rev-vdW-DF2 run on elementary step CH2CHC(C)O* + O* → CHCHC(C)O* + OH* on Ru(10-15) (remark: this method missed its lab check) finished: activation barrier from the separately adsorbed reactants = 1.77 eV
optB88-vdW//rev-vdW-DF2 run on elementary step CH3CH2C(O)CCHC* + O* → CH3CHC(O)CCHC* + OH* on Mo(110) (remark: the same calculation in rev-vdW-DF2 missed its lab check) finished: activation barrier from the separately adsorbed reactants = 1.33 eV
optB88-vdW//rev-vdW-DF2 run on bimolecular surface reaction of Al(CH3)2 and WO2Cl2 adsorbates to Al(CH3)2Cl and WO2Cl adsorbates on the (110) face of tungsten (remark: the same calculation in rev-vdW-DF2 missed its lab check; a pose with a barely broken bond is lower; only an estimate, as no saddle converged) finished: activation barrier from the separately adsorbed reactants = 0.07 eV
r2SCAN+rVV10//rev-vdW-DF2 run on reaction Ni(tmeda)Cl* + AlH(CH3)2Cl* → NiH(tmeda)Cl* + Al(CH3)2Cl* on Al/Ni-terminated NiAl(110), tmeda: tetramethylethylenediamine (remark: the same calculation in rev-vdW-DF2 missed its lab check; an earlier saddle may be higher; further bonds break past the saddle; the top lies below the separated reactants or products) finished: activation barrier from the separately adsorbed reactants = -0.25 eV
rev-vdW-DF2 run on reaction Ir(MeCp)(cod)* + O* → Ir(cod)* + cyclo[C(CH3)(O)CHCHCHCH]* on Ir(211) precovered with 7.7 O per nm², 1.82 nm² cell, cod: 1,5-cyclooctadiene (remark: this method missed its lab check on clean surfaces' barriers; an adsorbed state may be short-lived; the path may rise further; the barrier may be too low, as DFT didn't follow the whole path; only an estimate, as no saddle converged) finished: activation barrier from the separately adsorbed reactants = 2.21 eV
optB88-vdW//rev-vdW-DF2 run on reaction TiF* + H* → Ti* + HF* on Si-terminated C49-TiSi2(021) (axes a < c < b) (remark: the same calculation in rev-vdW-DF2 missed its lab check; only an estimate, as no saddle converged) finished: activation barrier from the separately adsorbed reactants = 2.92 eV
rev-vdW-DF2 run on Langmuir–Hinshelwood step cyclo[CH(O)CH2CHCHCHCH](a) + O(a) → cyclo[CH(O)CHCHCHCHCH](a) + OH(a) over Rh(111) (remark: this method missed its lab check; a lower path, on which other bonds change too, may exist) finished: activation barrier from the separately adsorbed reactants = 1.28 eV
optB88-vdW//rev-vdW-DF2 run on surface reaction Al(CH3)3(ads) + RhCl3(ads) → Al(CH3)3Cl(ads) + RhCl2(ads) on Al/Rh-terminated RhAl(110) (remark: the same calculation in rev-vdW-DF2 missed its lab check; close to its periodic image, so may depend on the cell's size; further bonds break past the saddle) finished: activation barrier from the separately adsorbed reactants = 0.26 eV
r2SCAN+rVV10//rev-vdW-DF2 run on reaction TiCpCl3* + H* → TiCl3* + CpH* on Si-terminated TiSi(210) (axes b < c < a) (remark: the same calculation in rev-vdW-DF2 missed its lab check; the saddle is only one stage's, and another may be higher; a lower path, on which other bonds change too, may exist; a much lower path may exist; DFT didn't follow the whole path) finished: activation barrier from the separately adsorbed reactants = 1.49 eV
RPBE//rev-vdW-DF2 run on AlH(CH3)2F* + TiF3* -> Al(CH3)2F* + TiHF3* on γ-TiAl(110) with Al termination (remark: may include the slab's own magnetism; a lower minimum lies just before the saddle) finished: activation barrier from the separately adsorbed reactants = 0.27 eV
rev-vdW-DF2 run on surface reaction SiCl* + H* → HCl* + Si* on the Si-terminated NiSi2(111) surface (remark: this method missed its lab check) finished: activation barrier from the separately adsorbed reactants = 1.22 eV
rev-vdW-DF2 run on reaction CoCp2* + H* → Co(Cp)* + CpH* on Co/Si-terminated CoSi(100) (remark: this method missed its lab check; the path may rise further; only an estimate, as no saddle converged) finished: activation barrier from the separately adsorbed reactants = 1.71 eV
optB88-vdW//rev-vdW-DF2 run on Zn(C2H5)* + H* → Zn* + C2H6* on the Co(0001) surface (remark: the same calculation in rev-vdW-DF2 missed its lab check) finished: activation barrier from the separately adsorbed reactants = 1.56 eV
rev-vdW-DF2 run on elementary step MoOCl4* + SiI3* → MoOCl3* + SiClI3* on Si-terminated tetragonal MoSi2(112) (remark: this method missed its lab check; the surface itself rearranges; a much lower path may exist) finished: activation barrier from the separately adsorbed reactants = 1.59 eV
r2SCAN+rVV10//rev-vdW-DF2 run on the reaction Co(tmeda)Cl2* + Al* → Co(tmeda)Cl* + AlCl* on Al/Co-terminated CoAl(110), tmeda: tetramethylethylenediamine (remark: the same calculation in rev-vdW-DF2 missed its lab check; the energy of spin polarization is rev-vdW-DF2's; may be too high, as its change with spin is borrowed; the path may rise further; only an estimate, as no saddle converged; the slab's lower magnetic state isn't used; further bonds break past the saddle) finished: activation barrier from the separately adsorbed reactants = 0.70 eV
rev-vdW-DF2 run on the reaction Mo(NH)I2* + H* → Mo(NH)I* + HI* on Mo/N-terminated β-Mo2N(001) (remark: this method missed its lab check; the program warned about an electronic state; only an estimate, as no saddle converged) finished: activation barrier from the separately adsorbed reactants = 2.18 eV
r2SCAN+rVV10//rev-vdW-DF2 run on adsorbed WCl2 + adsorbed H → adsorbed WCl + adsorbed HCl on Si-terminated tetragonal WSi2(112) (remark: the same calculation in rev-vdW-DF2 missed its lab check) finished: activation barrier from the separately adsorbed reactants = 1.88 eV
r2SCAN+rVV10//rev-vdW-DF2 run on elementary step CH3NCHO* + O* → CH3NCO* + OH* on Cu(111) (remark: the same calculation in rev-vdW-DF2 missed its lab check) finished: activation barrier from the separately adsorbed reactants = 1.60 eV
RPBE//rev-vdW-DF2 run on Al(C2H5)3Br* + TiBr3* → Al(C2H5)2Br* + Ti(C2H5)Br3* on Al3Ti(110) (Al termination) (remark: the program warned about an electronic state; the barrier may be too low, as DFT didn't follow the whole path; a reactant or product has no intact minimum) finished: activation barrier from the separately adsorbed reactants = 0.73 eV